First-principles data

* double perovskite Ba2ScSbO6: HSE06, on the structure from r2SCAN, of the electrons alone refractive index from the HSE06 hybrid functional 1.999, birefringence at the HSE06 level 0.000